Calculated properties

1. ordered MgSe0.5S0.5 in P4/nmm, superlattice with 4/4 periodicity: HSE06 theoretical electronic band gap 3.02 eV